First-principles data

Crystal, System, Theory, Bader charge on the reacting W atom in the transition state [e], Bader charge on the reacting C atom in the transition state [e], Bader charge on the reacting H atom in the transition state [e]
pristine W(110), "reaction Hf(NMe2)4 → C8H23HfN4* + H* (by C-H scission; Hf(NMe2)4 = tetrakis(dimethylamido)hafnium) at a full inhibitor layer of pinacolborane (bound by HBpin → BC6H12O2* + ½ H2; 2.7 per nm²), 1.48 nm² cell", r2SCAN+rVV10, 0.08, 0.47, -0.31